First-principles data

Q: What does BEEF-vdW on rev-vdW-DF2 geometries give for an ordered monolayer of the sulfonic acid C18H38O3S (R-SO3H → RSO3* + ½ H2, R = octadecyl) on bare (111)-oriented copper surface (3.64 molecules/nm², 1 per cell) (remark: this kind of calculation missed its lab check; such changes were mostly too negative)?
A: The work function shift ΔΦ on coating is 0.18 eV.